Calculated properties

[ωB97M-V//ωB97X-D3(BJ)] gas-phase dissociation Ni(MeCp)H⁻ → NiH⁻ + MeCp (remark: not checked against measurements; the double hybrid and the other functionals disagree; a ground state's spin is unsure): dissociation energy at 0 K = 3.52 eV
[ωB97M-V//ωB97X-D3(BJ) (ωB97X-V for some structures)] the gas-phase ligand exchange MoCl4 + SiH2Cl2 → MoHCl3 + SiHCl3: κ_Eck at 100 °C for the highest-lying TS = 1, κ_Eck at 200 °C for the highest-lying TS = 1, κ_Eck at 300 °C for the highest-lying TS = 1, κ_Eck at 400 °C for the highest-lying TS = 1
[B2GP-PLYP-D3(BJ)//ωB97X-D3(BJ)] gas-phase dissociative electron attachment e⁻ + InMe2(SiMe3) → InMe(SiMe3)⁻ + CH3 (remark: not checked against measurements): thermochemical onset at 0 K = 1.29 eV
[scalar-relativistic Hartree-Fock] isolated neutral K–Rb diatomic system, zero of energy at infinitely separated atoms, lowest electronic state obtained (remark: not checked against measurements): interatomic potential energy U(r) at r = 3.25 Å = 0.532 eV, interatomic potential energy U(r) at r = 3.5 Å = 0.324 eV
[HSE06 on r2SCAN geometries] low-density a-InGaZnO4 (ρ = 4.75 g/cm³), O atom (bonded to 2 In, 1 Ga and 1 Zn; 2.81 Å from the defect) at interstitial H (charge -1; as H on metal; nearest metals Ga at 1.6 Å, In at 2.9 Å, Zn at 2.9 Å, In at 3.1 Å and Zn at 3.1 Å) (remark: such values missed their lab check; a learned potential made the glass; the structure isn't a minimum in HSE06; usually not the lowest form at this charge; includes a lasting rearrangement of the glass; the sign means little, as η is near 1): NQCC C_Q for ¹⁷O = -2.88 MHz
[hybrid DFT (HSE06)] an O vacancy near the interface of orthorhombic Hf0.5Zr0.5O2(100) on amorphous SiO2, 5.7 Å into the orthorhombic Hf0.5Zr0.5O2 from interface 2, at a site bonded to 2 Hf + 1 Zr, Fermi level at the VBM of orthorhombic Hf0.5Zr0.5O2, against O2 molecules (remark: one site in one model; not checked against measurements): formation energy (q = 0) = 6.38 eV, formation energy (q = -1) = 11.44 eV, formation energy (q = -2) = 16.38 eV
[binary-encounter-Bethe (BEB) theory on Hartree-Fock orbitals with an ωB97M-V threshold] gaseous Zr(CH2Ph)Cl3, name: (benzyl)trichlorozirconium (remark: not checked against measurements; Hartree-Fock's electronic state may differ from DFT's): Maxwellian electron-impact ionization rate coefficient at Te = 2 eV = 6.7e-16 m³/s, Maxwellian electron-impact ionization rate coefficient at Te = 3 eV = 5.4e-15 m³/s, Maxwellian electron-impact ionization rate coefficient at Te = 5 eV = 3.5e-14 m³/s, Maxwellian electron-impact ionization rate coefficient at Te = 10 eV = 1.9e-13 m³/s
[ωB97M-V//ωB97X-D3(BJ)] gaseous GaMe3(PH3), name: trimethyl(phosphine)gallium (remark: the ion is at best metastable): H 1s character of the excess-electron orbital in the relaxed anion = 35 %, P 3p character of the excess-electron orbital in the relaxed anion = 23 %, Ga 4p character of the excess-electron orbital in the relaxed anion = 12 %, C 2p character of the excess-electron orbital in the relaxed anion = 6 %, Ga 4s character of the excess-electron orbital in the relaxed anion = 4 %, proportion of the additional electron's orbital in the relaxed negative ion not described by the free atoms' occupied shells = 14 %